| Crystal | Space group | Functional | v_t (polycrystal) [km s⁻¹] | Debye temperature (elastic) [K] |
|---|---|---|---|---|
| Ge2Si | C2/m | r2SCAN | 3.701 | 435.2 |